Crystal  Space group  Method  Surface energy [J/m2]
Ba3Sc2Ir2O12 (210)  No. 224  r2SCAN meta-GGA  1.27
Li2Ti5N6 (0001)  No. 166  DFT (PBEsol)  0.23